rev-vdW-DF2 gives WPbSe₄ (P2/m) (using the SnWSe₄ cell parameters) a ⟨d_NN⟩ of 2.583 Å and a mean distance d_avg of the 6 nearest atoms from the Pb site of 2.884 Å.
PBEsol gives a sheet of ZrS2 (-1% biaxial strain in its plane) a ⟨d_NN⟩ of 2.542 Å, a thickness excluding van der Waals radii of 2.934 Å, a minimum first-shell coordination distance d_min of S of 2.542 Å and a largest S–ligand distance in the first coordination shell of 2.542 Å.
PBEsol predicts that Hg8S5Se3 (P3m1) (+1.6% uniaxial strain along [0001], other dimensions held) has a ⟨d_NN⟩ of 2.582 Å, a minimum first-shell coordination distance d_min of Hg of 2.552 Å and a largest Hg–ligand distance in the first coordination shell of 2.679 Å.
PBE predicts that Nb₆TaC₇ (R3̄m) (using the TaNb₆N₇ cell parameters) has a ⟨d_NN⟩ of 2.208 Å and a mean distance d_avg of the 6 nearest atoms from the C site of 2.211 Å.
r2SCAN predicts that alpha-WO₃ (P4/ncc) ((001)-plane biaxial strain: +3.6%, cell clamped out of plane) has a ⟨d_NN⟩ of 1.835 Å, a minimum first-shell coordination distance d_min of W of 1.744 Å and a largest W–ligand distance in the first coordination shell of 1.927 Å.
PBEsol predicts that AlCo (Pm3̄m) (using the RuAl cell parameters) has a ⟨d_NN⟩ of 2.582 Å and a mean distance d_avg of the 8 nearest atoms from the Co site of 2.582 Å.
PBEsol predicts that Ga5P2As3 (R3m) (+2.25% uniaxial strain along [11-20], other dimensions held) has a ⟨d_NN⟩ of 2.400 Å, a minimum first-shell coordination distance d_min of Ga of 2.364 Å and a largest Ga–ligand distance in the first coordination shell of 2.460 Å.
PBEsol gives a sheet of ordered WSe₁.₅Te₀.₅ (in-plane uniaxial ε = +3%, ⊥ shortest lattice translation, other dimensions kept constant) a ⟨d_NN⟩ of 2.559 Å, a thickness excluding van der Waals radii of 3.515 Å, a minimum first-shell coordination distance d_min of W of 2.529 Å and a largest W–ligand distance in the first coordination shell of 2.721 Å.
r²SCAN+D3(BJ) predicts that MoW₂NbS₅Te₃ (Pm) ((001)-plane biaxial strain: -3%, cell clamped out of plane) has a ⟨d_NN⟩ of 2.482 Å, a minimum first-shell coordination distance d_min of Nb of 2.397 Å and a largest Nb–ligand distance in the first coordination shell of 2.397 Å.
PBE predicts that monoclinic ZrO₂ (P2₁/c) ((010)-plane biaxial strain: -1.5%, cell clamped out of plane) has a ⟨d_NN⟩ of 2.087 Å, a minimum first-shell coordination distance d_min of O of 2.057 Å and a largest O–ligand distance in the first coordination shell of 2.250 Å.
r2SCAN predicts that HgCd₂Te₃ (P3m1) (shear strain of +0.75% between the [11̄00] and [112̄0] directions) has a ⟨d_NN⟩ of 2.840 Å, a minimum first-shell coordination distance d_min of Hg of 2.845 Å and a largest Hg–ligand distance in the first coordination shell of 2.847 Å.
r²SCAN+D3(BJ) predicts that InB3N4 (C2/m) (on the lattice of GaB3N4) has a ⟨d_NN⟩ of 1.557 Å and a mean distance d_avg of the 3 nearest atoms from the In site of 2.108 Å.
PBE+D3(BJ) predicts that ordered BiSbSe₁.₅Te₁.₅ (R3m) ((0001)-plane biaxial strain: +2%, cell clamped out of plane) has a ⟨d_NN⟩ of 3.006 Å, a minimum first-shell coordination distance d_min of Bi of 2.907 Å and a largest Bi–ligand distance in the first coordination shell of 3.089 Å.
PBEsol predicts that Nb₂Ti₃N₅ (R3̄m) ((101̄0)-plane biaxial strain: +1.6%, cell clamped out of plane) has a ⟨d_NN⟩ of 2.138 Å, a minimum first-shell coordination distance d_min of N of 2.104 Å and a largest N–ligand distance in the first coordination shell of 2.224 Å.
PBE gives Ga₃ScO₆ (R3) (using the AlGa₃O₆ cell parameters) a ⟨d_NN⟩ of 1.916 Å and a mean distance d_avg of the 6 nearest atoms from the Sc site of 2.078 Å.
LDA predicts that ordered ZnGe₀.₅Si₀.₅N₂ (P2₁) ((001)-plane biaxial strain: +1%, cell clamped out of plane) has a ⟨d_NN⟩ of 1.839 Å, a minimum first-shell coordination distance d_min of N of 1.752 Å and a largest N–ligand distance in the first coordination shell of 2.041 Å.
r2SCAN predicts that GeTe (P6₃/mmc) (using the SnTe cell parameters) has a ⟨d_NN⟩ of 3.117 Å and a mean distance d_avg of the 5 nearest atoms from the Ge site of 3.154 Å.
PBEsol gives Na3AgO (Pm-3m) (-2.4% biaxial strain in the (001) plane, other dimensions held) a ⟨d_NN⟩ of 2.443 Å, a minimum first-shell coordination distance d_min of O of 2.246 Å and a largest O–ligand distance in the first coordination shell of 2.302 Å.
PBEsol predicts that α-AlCuCl₄ (under uniaxial strain of +1% in the [001] direction, other dimensions fixed) has a ⟨d_NN⟩ of 2.183 Å, a minimum first-shell coordination distance d_min of Cl of 2.159 Å and a largest Cl–ligand distance in the first coordination shell of 2.300 Å.
PBE gives A15 Nb3Al (Pm-3n) (+1% uniaxial strain along [110], other dimensions held) (remark: doubtful: the cells may differ in a second way, such as a distortion that only some of them made, so their differences needn't come from the stated change) a ⟨d_NN⟩ of 2.671 Å, a minimum first-shell coordination distance d_min of Nb of 2.596 Å and a largest Nb–ligand distance in the first coordination shell of 3.249 Å.
PBEsol gives SiO₂ (C2/c) (under uniaxial strain of -4.5% in the [010] direction, other dimensions fixed) a ⟨d_NN⟩ of 1.617 Å, a minimum first-shell coordination distance d_min of O of 1.614 Å and a largest O–ligand distance in the first coordination shell of 1.625 Å.
PBE+D3(BJ) gives ReWS₃Se (P3m1) (using the TiReS₃Se cell parameters) a ⟨d_NN⟩ of 2.429 Å and a mean distance d_avg of the 6 nearest atoms from the W site of 2.487 Å.
PBEsol gives Bi₂Pd₃Se₂ (C2/m) ((010)-plane biaxial strain: +3%, cell clamped out of plane) a ⟨d_NN⟩ of 2.579 Å, a minimum first-shell coordination distance d_min of Bi of 2.830 Å and a largest Bi–ligand distance in the first coordination shell of 3.057 Å.
PBEsol predicts that W₂GaCuO₈ (P2) (shear strain of +2.25% between the [001] and [010] directions) has a ⟨d_NN⟩ of 1.888 Å, a minimum first-shell coordination distance d_min of Cu of 2.030 Å and a largest Cu–ligand distance in the first coordination shell of 2.210 Å.
PBEsol predicts that ordered RbGeCl₁.₅Br₁.₅ (P4̄m2) (using the Cs₂Ge₂Cl₃Br₃ cell parameters) has a ⟨d_NN⟩ of 2.870 Å and a mean distance d_avg of the 12 nearest atoms from the Rb site of 3.781 Å.
PBEsol gives ordered Sc₀.₅Ga₀.₅N (P4/mmm) (using the ScAlN₂ cell parameters) a ⟨d_NN⟩ of 2.147 Å and a mean distance d_avg of the 6 nearest atoms from the Ga site of 2.151 Å.
PBE gives ordered Ba₀.₅Sr₀.₅TiO₃ (Amm2) ((001)-plane biaxial strain: +4.5%, cell clamped out of plane) a ⟨d_NN⟩ of 2.062 Å, a minimum first-shell coordination distance d_min of Ba of 2.761 Å and a largest Ba–ligand distance in the first coordination shell of 3.032 Å.
r2SCAN gives LuGe₂ (Cmmm) ((100)-plane biaxial strain: +2%, cell clamped out of plane) a ⟨d_NN⟩ of 2.757 Å, a minimum first-shell coordination distance d_min of Ge of 2.526 Å and a largest Ge–ligand distance in the first coordination shell of 3.015 Å.
PBE predicts that NbHfTa₄C₂N₄ (P3m1) (using the Ta₄NbVC₂N₄ cell parameters) has a ⟨d_NN⟩ of 2.202 Å and a mean distance d_avg of the 6 nearest atoms from the Hf site of 2.275 Å.
PBE gives ordered Hf₀.₂₅Zr₀.₇₅Se₂ (C2/m) (shear strain of +1.8% between the [100] and [010] directions) a ⟨d_NN⟩ of 2.688 Å, a minimum first-shell coordination distance d_min of Se of 2.655 Å and a largest Se–ligand distance in the first coordination shell of 3.045 Å.
PBE gives a sheet of Bi2SeTe2 a ⟨d_NN⟩ of 3.041 Å, a thickness excluding van der Waals radii of 7.424 Å, a unit-cell parameter a of 4.345 Å and a mean distance d_avg of the 6 nearest atoms from the Bi site of 3.128 Å.
PBE predicts that a sheet of ordered TiS₁.₅Se₀.₅ has a ⟨d_NN⟩ of 2.444 Å, a thickness excluding van der Waals radii of 3.022 Å, a unit-cell parameter a of 3.439 Å, a unit cell dimension b of 5.961 Å and a mean distance d_avg of the 6 nearest atoms from the Ti site of 2.464 Å.